Compound & Symmetry & Case & experimental value & Functional & Result \\
\hline
USb2 & Pa-3 & - & USb2 (tetragonal, P4/nmm): density 10.04 g/cm³ & PBEsol & ρ_calc 8.239 g cm⁻³; mean NN distance 2.930 Å; lattice constant a 7.295 Å; minimum pair distance r_min around U sites 3.053 Å \\
pyrochlore-type La2Zr2O7 & - & +2% biaxial strain in the (001) plane & unstrained La2Zr2O7 (pyrochlore, Fd-3m): density 6.07 g/cm³ (single crystal, X-ray density, X-ray diffraction) & HSE06 & ρ_calc 5.919 g cm⁻³; mean NN distance 2.177 Å; distance from oxygen to the closest atom in its first coordination shell 2.106 Å; longest center-to-vertex distance in the O coordination polyhedron 2.354 Å; strain perpendicular to the (001) plane -1.543 % \\
C5H4I2OS2 & C2/c & - & - & r2SCAN+D3(BJ) & ρ_calc 2.924 g cm⁻³; mean NN distance 1.394 Å; lattice constant a 15.53 Å; cell parameter along the b axis 7.958 Å; lattice parameter c 7.564 Å; β (conventional cell) 104.7 ° \\
Fe3Pd & Immm & - & - & PBEsol & ρ_calc 9.234 g cm⁻³; mean NN distance 2.464 Å; lattice constant a 2.963 Å; cell parameter along the b axis 4.100 Å; lattice parameter c 8.112 Å; mean distance d_avg of the 14 nearest atoms from the Pd site 2.690 Å \\
ordered Rb0.5Li0.5AgSe & C2/m & - & - & HSE06 & ρ_calc 3.859 g cm⁻³; mean NN distance 2.650 Å; lattice constant a 9.955 Å; cell parameter along the b axis 6.018 Å; lattice parameter c 6.695 Å; β (conventional cell) 89.84 ° \\
rock salt CdO & - & +2% biaxial strain in the (001) plane & unstrained CdO (Fm-3m): density 8.15 g/cm³ (293 K, crystalline) & r²SCAN & ρ_calc 8.021 g cm⁻³; mean NN distance 2.308 Å; distance from oxygen to the closest atom in its first coordination shell 2.308 Å; longest center-to-vertex distance in the O coordination polyhedron 2.400 Å; strain perpendicular to the (001) plane -1.923 % \\
Ti2TaS2Se4 & P3m1 & - & - & r2SCAN+D3(BJ) & ρ_calc 5.567 g cm⁻³; mean NN distance 2.530 Å; lattice constant a 3.416 Å; lattice parameter c 19.38 Å; mean distance d_avg of the 6 nearest atoms from the Ta site 2.492 Å \\
Rb4K8SbAsBi2 & Imm2 & at 4 GPa & - & PBEsol & ρ_calc 3.819 g cm⁻³; mean NN distance 3.255 Å; distance from arsenic to the closest atom in its first coordination shell 3.195 Å; longest center-to-vertex distance in the As coordination polyhedron 3.245 Å; volumetric change -21.85 % \\